First-principles data

A15 Nb3Rh, (111) plane strained biaxially by +2%, remaining dimensions unchanged | MACE-MPA-0 (machine-learned potential) | lowest optical phonon frequency at Γ (imaginary shown as negative) 94.46 cm⁻¹
Sc4SnO8 (No. 12), in the Ga4SnO8 lattice | GGA-PBEsol | computed lowest direct bandgap 4.141 eV